First-principles data

crystal; space group; system; functional; result
Nb2TaAcLa2O12; #9; -; r²SCAN; magnetization M 0.00 Bohr magnetons per atom
YLiSi; #194; (0001)-oriented surface; GGA-PBEsol; work function Φ 2.24 eV
CoGaAl; Pnma; -; r2SCAN, from the optical spectrum; intraband plasma frequency 3.64 eV
CaC2; Pa-3; -; HSE; computed E_g^dir 4.86 eV